Computed values

compound & space group & theory & calculated smallest direct band-gap energy Eg,dir [eV] & calculated band-gap energy (incl. SOC) [eV] & crystallographic density Dx [g cm⁻³] & formation energy with respect to competing phases [meV atom⁻¹] \\
\hline
tetragonal CuHg2GaSe4 & I-42m & HSE06+D3 & 0.62 & 0.52 & 7.21 & 16 \\